Calculated properties

| Formula | Symmetry | System | Theory | Remark | Result |
|---|---|---|---|---|---|
| V2MoSn | Ama2 | - | DFT (LDA) | doubtful: the average over energy may be far from the value at the Fermi level itself, and can even change the other way | average DOS within approximately ±0.2 eV of the Fermi level 0.663 states/eV per atom |
| PbHg2Se2Te | Immm | on the lattice of PbCd2Se2Te | DFT (LDA) | - | average DOS within approximately ±0.2 eV of the Fermi level 0.308 states/eV per atom |
| Nb4Zn3 | P6/mmm | on the lattice of Nb4Al3 | DFT-r2SCAN | doubtful | average DOS within approximately ±0.2 eV of the Fermi level 0.573 states/eV per atom |
| TiPt2Al | P4/mmm | ε_biax = -3% in the (001) plane | WC | - | average DOS within approximately ±0.2 eV of the Fermi level 0.520 states/eV per atom; average vF 4.478 10⁵ m/s |